Computed values

PET-OMat-S (machine-learned potential) run on RhNiHf2 (No. 123) finished: bulk modulus = 159 GPa
PBEsol run on Ru3NbTa2 (No. 123), at 20 gigapascals finished: volume = 15 Å³/atom
r2SCAN run on Sn2IrMg (No. 63), uniaxial [001] strain of -3% finished: lattice constant a = 4.147 Å, lattice constant b = 9.906 Å, lattice constant c = 7.874 Å, density = 9.322 g/cm³, mean distance to the nearest neighbour = 2.744 Å, shortest distance from Ir to its first shell of neighbours = 2.724 Å
r2SCAN run on Co2C (No. 58), uniaxial [100] strain of -2.25% finished: longest distance from Co to its first shell of neighbours = 1.891 Å, mean transverse strain = 0.811 %
PET-OMat-S (machine-learned potential) run on Co3MnSc2 (No. 164) finished: energy of formation = -0.2 eV/atom
MS-PBEl run on Fe3Zn (R-3m), spins ferromagnetic finished: density of states within about 0.4 eV of the Fermi level = 0.772 states/eV per atom, spin polarisation near the Fermi level = -52.66 %, largest spin moment on one atom = 2.736 μB
PBEsol run on Ge4Si5C3 (No. 156), under biaxial strain of +0.8% in the (0001) plane finished: volume = 16 Å³/atom
r2SCAN run on ZrIrZn5 (P4/mmm) finished: calculated band gap = 0.0 eV
PBEsol run on AlNiMnNb (No. 216) finished: volume = 13 Å³/atom
PET-OMat-S (machine-learned potential) run on AuCuBa4As2 (No. 123) finished: volume = 32 Å³/atom
HSE06 run on CdCN2 (No. 166) finished: calculated band gap = 3.6 eV
LDA run on CuMo (No. 51) finished: density of states within about 0.2 eV of the Fermi level = 0.745 states/eV per atom, mean Fermi velocity = 3.791 10⁵ m/s